ordered Na₀.₅Li₀.₅CoO₂ (Pmm2, orthorhombic), under uniaxial strain of -0.8% in the [001] direction by PET-OMAD-S (machine-learned potential) → average volume per atom 9 Å^3/atom
EuMnSb₂ (I4/mmm, tetragonal) by PET-OMat-S (machine-learned potential) (remark: not the ground state) → elastic constant C44 25.34 GPa